Calculated properties

According to transition-state theory on r2SCAN-D4//PBE0-D3(BJ), the gas-phase reaction AlCl3 + HF → AlFCl2 + HCl (remark: not checked against measurements; the saddle lies below the separated products; the reactants first form a complex; the barrier from the reactants' complex may be much higher; at the collision or kT/h limit) has a log10 k_eff (s⁻¹) per molecule at 100 Pa co-reactant pressure and 200 °C of 7.0, a log10 k_eff (s⁻¹) per molecule at 100 Pa co-reactant pressure and 300 °C of 6.9 and a log10 k_eff (s⁻¹) per molecule at 100 Pa co-reactant pressure and 400 °C of 6.9. According to transition-state theory on CCSD(T)//PBE0-D3(BJ), the gas-phase reaction VI4 + H2O → VI3(OH) + HI (remark: not checked against measurements; the program warned about an electronic state; the barrier from the reactants' complex may be much higher) has a log10 k_eff (s⁻¹) per molecule at 100 Pa co-reactant pressure and 200 °C of -2.1, a log10 k_eff (s⁻¹) per molecule at 100 Pa co-reactant pressure and 300 °C of -1.2 and a log10 k_eff (s⁻¹) per molecule at 100 Pa co-reactant pressure and 400 °C of -0.5.